{"formula": "CoI₆ (cobalt iodide)", "sg": "P4̄2₁c", "xc": "r2SCAN+U", "V/N [Å3/atom]": 50.6}